BiSbSSeTe in C2/m, #12 by r2SCAN+D3(BJ) -> ΔH_mix relative to Sb2SSeTe (C2/m) and Bi2SSeTe (C2/m) -6.710 meV/atom
FeIr3Zn2(010) surface in Cmmm, #65, 19.0 Å slab by r2SCAN -> E_surf 2.37 J/m²
V5MnRu4(110) surface in P4/mmm, #123, 8.3 Å slab by r2SCAN+rVV10 -> density of states within about 0.2 eV of the Fermi energy 0.856 states/eV per atom
wolframite-type zinc tungstate, Co at the Zn position, 1-in-8 replacement by optB86b-vdW+U -> total spin moment m_s of the cell 3 μB, largest local magnetic moment (spin contribution) 2.787 μB
TaSi2 in P3112, Na substituting for Si, 1 in 18 by PET-OMAD-S (machine-learned potential) -> ΔE_sub 2.99 eV
W2Mo2S2Te5Se in Cm by r2SCAN+D3(BJ) -> calculated energy gap 0.88 eV
KTlSe2 in I4/mcm, (100) surface, 12.0 Å film by PBEsol -> calculated smallest valence-to-conduction band gap at the same k-point 1.334 eV
Hf2InTe4 in P2/m, #10, Ti at the Hf position (site 1 of 2), 1-in-8 replacement by PBEsol -> density of states within about 0.4 eV of the Fermi energy 0.453 states/eV per atom
Zr2MnIr2NiAl2 in P-4m2, neutral Al-on-Mn antisite, 32-atom cell, from the pure elements by PBEsol -> defect formation enthalpy ΔH_f -0.02 eV
CaGa2As2O7 in R32, #155, neutral O vacancy (2-fold site), 36-site supercell, all Δμ = 0 relative to the elemental phases by PBEsol -> defect formation enthalpy ΔH_f 3.11 eV
Fr4RbBr5(001) surface in Immm, #71, 12.8 Å slab by r2SCAN+rVV10 -> calculated energy gap 4.01 eV
YNbN2 in P63/mmc, #194, Ta at the Nb position, 1-in-8 replacement by MVS (remark: doubtful: the average over energy may be far from the value at the Fermi level itself, and can even change the other way) -> density of states within about 0.4 eV of the Fermi energy 0.024 states/eV per atom